Simulation summary

Formula & Symmetry & Functional & Bulk modulus K [GPa] & observed \\
\hline
Ga2AlN2As & Imm2 & PBEsol & 129 & - \\
c-Zr3N4 & I-43d & PBEsol & 246 & bulk modulus 219 GPa (cubic (c-Zr3N4)) \\
Cu4Cd2Ge2SeSTe6 & Cm & MACE-MPA-0 (machine-learned potential) & 44 & - \\
orthorhombic Fe$_5$CoPd$_4$ & Pmmm, no. 47 & EAM (force field) & 168 & - \\
rhombohedral Cs$_3$Rb$_2$AuBiSb & R3m, no. 160 & r2SCAN & 15 & - \\
orthorhombic Ca$_8$Zn$_6$CdIn & Cmmm, no. 65 & PET-MAD-S 1.6 (machine-learned potential) & 36 & - \\
rhombohedral CaZnAsCl & R$\bar{3}$m, no. 166 & PET-OMAD-S+D3(BJ) (machine-learned potential) & 42 & - \\
tetragonal MgHfSb & P4/nmm, no. 129 & PET-MAD-S 1.6 (machine-learned potential) & 71 & - \\